With collision-limit rate theory on PBE0-D3(BJ)//ωB97X-D3(BJ), we obtain for the gas-phase ligand-exchange reaction ScCl₃ + In(CH₃)₃ → Sc(CH₃)Cl₂ + In(CH₃)₂Cl (remark: not checked against measurements; no saddle was found, and the real rate may be far lower; the pair may be trapped as a complex) a log10 k∞ at 100 °C (upper limit, k∞ in cm³ molecule⁻¹ s⁻¹) of -16.2, a log10 k∞ at 200 °C (upper limit, k∞ in cm³ molecule⁻¹ s⁻¹) of -14.6, a log10 k∞ at 300 °C (upper limit, k∞ in cm³ molecule⁻¹ s⁻¹) of -13.5 and a log10 k∞ at 400 °C (upper limit, k∞ in cm³ molecule⁻¹ s⁻¹) of -12.8.
Calculations on Y on Al's site next to a vacancy of Al in wurtzite AlN (P63mc) (charge -2, spin 1/2, about Cs symmetry, nucleus: Y with 4 N at 2.17 to 2.26 Å, part of the defect, 4.51 Å from the atom with the most spin) with HSE06 (remark: the isotropic part lacks core polarization) yield a smallest-magnitude principal value of the ⁸⁹Y hyperfine tensor of -0.39 MHz, an intermediate-magnitude principal value of the ⁸⁹Y hyperfine tensor of 0.70 MHz and a ⁸⁹Y hyperfine A-tensor eigenvalue of largest magnitude of 0.83 MHz.
With r2SCAN, we obtain for a Ga atom (with a share of the trapped electrons; neighbours O at 1.88, 1.89 and 1.93 Å; nearest metal Ga at 2.45 Å; 5.11 Å from the defect) at interstitial H (charge -1; as a hydroxyl; nearest metals Ga at 2.3 Å, Ga at 2.5 Å, Ga at 2.7 Å, Ga at 2.8 Å and Ga at 3.0 Å) in amorphous Ga₂O₃ (a-Ga₂O₃) (remark: not checked against measurements; a learned potential made the glass; metals trap two of the electrons; includes a lasting rearrangement of the glass; without the cell's charged background, about 0.2 eV higher per unit of positive charge; with the core hole its sign may differ) an initial-state ΔBE(Ga 1s) vs. the Ga mean in the defect-free film of -0.16 eV and an initial-state Ga 1s core-level shift (CLS) from the same atom's binding energy in the pristine structure of -0.07 eV.
With HSE06 on r2SCAN geometries, we obtain for an In atom (bonded to 5 O; 3.91 Å from the defect) at an O vacancy holding one H (charge +1; as H on metal; the missing O was bonded to 1 In and 2 Ga; nearest metals Ga at 1.7 Å, In at 2.0 Å, Ga at 2.6 Å, Ga at 3.3 Å and In at 3.4 Å) in indium gallium oxide (amorphous, 1 In per 2 Ga) (remark: such values missed their lab check, which had only other elements; a learned potential made the glass) an indium-115 quadrupolar coupling C_Q of -118 MHz.
With r2SCAN, we obtain for an O atom (bonded to 3 In; 2.90 Å from the defect) at an O vacancy with one H 2.8 Å away (charge -1; as H on metal; the missing O was bonded to 3 In; the metals nearest to the vacant site are In at 1.9 Å, In at 2.0 Å, In at 2.5 Å, In at 3.1 Å and In at 3.2 Å) in amorphous In-Ga-Zn oxide (In:Ga:Zn = 4:2:3) (remark: not checked against measurements; a learned potential made the glass; metals trap two of the electrons, and in HSE06 such forms are almost never as stable as charge +1; without the cell's charged background, about 0.2 eV higher per unit of positive charge; with the core hole its sign may differ) an initial-state ΔBE(O 1s) vs. the O mean in the defect-free film of -0.21 eV and an initial-state O 1s core-level shift (CLS) from the same atom's binding energy in the pristine structure of 0.18 eV.
Calculations on F on O's site next to interstitial H in ZrSiO4 (I41/amd) (charge -1, spin 1/2, about C1 symmetry, nucleus: O with 1 Si at 1.61 Å and 2 Zr at 2.20 to 2.23 Å, 2.23 Å from the atom with the most spin) with HSE06 yield an isotropic ¹⁷O hyperfine constant A_iso of 3.82 MHz, an A_dip(¹⁷O) (A∥ = A_iso + 2A_dip) of -1.80 MHz, an atomic spin population (Voronoi partitioning) of 0.036 electrons, a local s-channel spin population (PAW-sphere projection) of -0.001 electrons and a net p-electron spin within the atom's projector augmented-wave sphere of 0.002 electrons.
Calculations on a freestanding (011)-oriented Hf₀.₅Zr₀.₅O₂ thin film 8 cation layers thick, cut from the ferroelectric orthorhombic Pca2_1 phase (polar axis c, Hf and Zr in alternate planes, with 1 × (F⁻ added on the positive face and O replaced by F on the negative face) per 37 Å² cell) with HSE06 on r2SCAN+rVV10 geometries (remark: not checked against measurements; the bare film is only metastable) yield an energy change relative to the clean slab per surface charge pair added, with HF uptake and H₂O release (negative if favourable) of -3.637 eV and a change in ionization potential relative to the bare film (from the bulk VBM, averaged over both surfaces) of 1.42 eV.
Calculations on a titanium–scandium defect pair (Ti_Hf–Sc_Hf) in o-HfO₂ (Pca2₁) (charge 0, spin 1/2, about C1 symmetry, nucleus: Sc with 7 O at 2.05 to 2.38 Å, part of the defect, 2.38 Å from the atom with the most spin) with DD-PBE0 on HSE06 geometries (remark: transition-metal guests' couplings missed their lab check; a lower, rearranged state exists; the electron may be partly the host's own) yield an isotropic ⁴⁵Sc hyperfine coupling constant A_iso of -6.44 MHz and a ⁴⁵Sc dipolar hyperfine coupling constant T (A∥ = a_iso + 2T) of 0.80 MHz.
Calculations on Au on Si's site next to S on Si's site in diamond cubic Si (Fd-3m) (net spin 2 μB at charge +1 and 1 μB at charge 0) with DD-r2SCAN (remark: the spin is unsure; such values missed their lab check) yield a relaxation energy in charge state +1, from the equilibrium geometry of charge state 0 of 0.16 eV, a Huang-Rhys parameter for charge state +1, from the relaxed geometry of charge state 0 of 10, an effective harmonic phonon energy of the q = +1 potential energy curve in the +1/0 configuration coordinate diagram of 16 meV, a relaxation energy in charge state 0, from the equilibrium geometry of charge state +1 of 0.15 eV, a Huang-Rhys parameter for charge state 0, from the relaxed geometry of charge state +1 of 10 and an effective harmonic phonon energy of the q = 0 potential energy curve in the +1/0 configuration coordinate diagram of 15 meV.
With rev-vdW-DF2, we obtain for adsorbed HI on Mo(110) with preadsorbed (CH₃)₃CN at 2.9 per nm² (1.75 nm² cell) a minimum bond length from adsorbed-species iodine to surface molybdenum of 2.84 angstrom and a d(I–H) in the adsorbate of 1.81 angstrom.
With HSE06 on r2SCAN geometries, we obtain for a Zn atom (bonded to 4 O; 2.43 Å from the defect) at interstitial H (charge -1; as a hydroxyl; nearest metals Zn at 2.4 Å, Zn at 2.4 Å, Zn at 2.6 Å, Zn at 2.7 Å and Zn at 3.2 Å) in gallium zinc oxide (amorphous, 1 Ga per 1 Zn) (remark: such values missed their lab check; a learned potential made the glass; metals trap two of the electrons; includes a lasting rearrangement of the glass) a C_Q(⁶⁷Zn) of -8.2 MHz.
With rev-vdW-DF2, we obtain for the reaction Co(EtCp)2* → Co(EtCp)* + (EtCp)* on Co/Si-terminated CoSi2(110) (remark: this method missed its lab check; DFT didn't follow the whole path) a barrier height from the adsorbed reactant to the transition state of 1.92 eV and an apparent activation energy relative to the gas-phase reactant of 0.16 eV.
With RPBE//r2SCAN+rVV10, we obtain for F-covered Pd(111) at a coverage of 11.4 F atoms/nm², starting from the clean surface (0.79 nm² cell) (remark: a rebuilt layer, which a real surface needn't reach; its electronic state is in doubt; r2SCAN+rVV10 missed its lab check on level shifts; r2SCAN+rVV10's magnetism here may be an artefact) an E_vac − EF of 6.38 eV and a modification-induced work function change, ΔΦ of 1.36 eV.
Calculations on H-passivated 4H-SiC(000-1), one H on each outermost C, after 3.1 HCl per nm² have been taken up (0.98 nm² cell) with r2SCAN+rVV10 (remark: a rebuilt layer, which a real surface needn't reach; from a provisional projection; on the hexagonally stacked one of this polytype's two terraces) yield a ⟨ICOHP⟩ of intact Si–C back bonds before modification (lifted surface Si bearing 3 added Cl) of -7.27 eV and a ⟨ICOHP⟩ of intact Si–C back bonds after modification (lifted surface Si carrying 3 added Cl) of -7.40 eV.
Calculations on gaseous SiH3Ph (name: phenylsilane) with G0W0@ωB97X-D3(BJ)//ωB97X-D3(BJ) yield a binding energy of occupied level 1, counted from the highest, with levels of like energy grouped of 9.4 eV, a binding energy of occupied level 2, counted from the highest, with levels of like energy grouped of 11.2 eV, a binding energy of occupied level 3, counted from the highest, with levels of like energy grouped of 12.3 eV, a binding energy of occupied level 4, counted from the highest, with levels of like energy grouped of 12.4 eV, a binding energy of occupied level 5, counted from the highest, with levels of like energy grouped of 12.5 eV and a binding energy of occupied level 6, counted from the highest, with levels of like energy grouped of 12.9 eV.
With r2SCAN ΔSCF on r2SCAN+rVV10 geometries, we obtain for an N atom (in CuH3N2; bonded to H, N and Cu) of the adsorbed product of the step O-Cu(hfac)* + N2H4 → O-Cu(NHNH2)* + Hhfac (earlier: Cu(hfac)2 binds at O-H and loses hfac as Hhfac) on silanol-terminated SiO₂ (α-cristobalite, (101) face) with 4.9 single ≡Si–OH sites per nm² (coverage 0.61 per nm²) (remark: not checked against measurements; the product may have lower forms; less sure, as electrons probably drifted into a level that the hole pulls down; about the mean of a spin-split line) a ΔEB(N 1s) relative to N coordinated by 2 H and one N in N₂H₄ gas of 0.04 eV and a final-state contribution to the N 1s core-level shift relative to N bonded to 2 H and N in gas-phase N₂H₄ of -2.06 eV.